First-principles data

Compound  Space group  System  Functional  Remark  Result
Cs2Zn3Cd5P2As4  Fmm2  -  SevenNet-0 (machine-learned potential)  -  V/N 27 Å³/atom
PN2F5  P1  -  PBEsol+D3  doubtful: it includes the strain energy of another functional's geometry  E_f -1.9 eV/atom
SnBiSbTe4  P2_1/m  -  mTASK  -  calculated minimum direct band gap 0.862 eV
BaCa3Se4  I4/mmm  -  PET-OMAD-S (machine-learned potential)  -  V/N 28 Å³/atom
Cu2Sn2Te3  P2_1/c  -  GGA-PBEsol  -  V/N 24 Å³/atom
Ca2CdSbBi  Cmc21  -  MACE-MPA-0 (machine-learned potential)  -  E_f -0.7 eV/atom
Ti4Ir2Si3Ge  Amm2  -  WC  -  density of states within about 0.2 eV of the Fermi energy 0.545 states/eV per atom
MgHg2S3  Cm  ordered variant in Imm2  SCAN+rVV10  -  energy relative to the Cc ordering 0.096 meV per atom
Hf4MnPd3  P4/mmm  -  AM05  -  density of states within about 0.2 eV of the Fermi energy 0.785 states/eV per atom
TiFeRhGe  F-43m  -  WC  -  V/N 13 Å³/atom
Ta6FeAl2  P-62m  in the unit cell of Zr6FeAl2  GGA-PBEsol  -  density of states within about 0.2 eV of the Fermi energy 0.792 states/eV per atom
FeAg2ZnO4  P2/m  parallel spin configuration  r²SCAN  doubtful  V/N 12 Å³/atom
Pb2SnSiAs4  I-4  -  PET-MAD-S 1.6 (machine-learned potential)  -  min. optical phonon freq. at Γ (imag. as negative) 22.60 1/cm
CsZn2I5  C2  -  GAM  -  electron effective mass 0.36 m_e
HgGaCl4  P-1  at 1 GPa  HSE06+D3  -  lattice constant a 6.351 Å; b-axis lattice constant 6.418 Å; unit cell dimension c 9.197 Å; density ρ 4.280 g/cm3; mean nearest-neighbor separation 2.234 Å; shortest Ga nearest-neighbour distance 2.153 Å
Au5Cu3  I4mm  at p = 4 GPa  GGA-PBEsol  -  density of states within about 0.2 eV of the Fermi energy 0.273 states/eV per atom